Q: What does rev-vdW-DF2//r2SCAN+rVV10 give for MoOCl4 adsorbed on a full inhibitor layer of trimethoxy(propyl)silane (bound by Si(nPr)(OMe)3 + H* → SiC5H13O2* + CH4O; 2.8 per nm²), less one molecule per cell, on amorphous SiO<sub>2</sub> with 4.1 OH/nm² (surface cell area 1.45 nm²) (remark: not checked against measurements; one patch of a glass that a learned potential made; the slab has a lower form)?
A: The E<sub>ads</sub> of the molecule (negative = bound) is -0.87 eV.